Simulation summary

At the MACE-MPA-0 (machine-learned potential) level, C14H14Cl2N2OZn (space group P-1) (remark: doubtful: it includes the strain energy of another functional's geometry) shows a formation energy of -0.31 eV/atom. At the r2SCAN meta-GGA level, Sr₂Ca₂SbBiO (space group I4mm) shows a formation energy of -1.84 eV/atom. According to GGA-PBEsol, Sn4SiGe3 (space group Pmm2) has a formation energy of 0.09 eV/atom. At the PET-OMat-S (machine-learned potential) level, SiSn (space group Pm-3m) shows a formation energy of 0.49 eV/atom. At the HSE06 hybrid DFT level, Mg₂MnWO₆ (space group P2₁/c) (FM) (remark: doubtful: it includes the strain energy of another functional's geometry) shows a formation energy of -2.37 eV/atom. At the rev-vdW-DF2 level, Sc₆SeTe₈ (space group P3m1) shows a formation energy of -1.25 eV/atom. At the vdW-DF-cx level, ScGe₃O₆H₃ (space group R3m) (remark: doubtful: it includes the strain energy of another functional's geometry) shows a formation energy of -1.43 eV/atom. According to OFR2, ScAlSi₂ (space group P-3m1) has a formation energy of -0.34 eV/atom. According to GGA-PBEsol, KLiCd₃O₄ (space group Cm) has a formation energy of -1.26 eV/atom. At the r2SCAN meta-GGA level, Cu₆BiSn (space group P-6m2) shows a formation energy of 0.13 eV/atom. According to WC, Ga₄Al₂As₃P₃ (space group P3m1) has a formation energy of -0.40 eV/atom. According to SCAN+rVV10, Ti₄AuTl₃ (space group P4/mmm) (remark: doubtful: it includes the strain energy of another functional's geometry) has a formation energy of -0.19 eV/atom.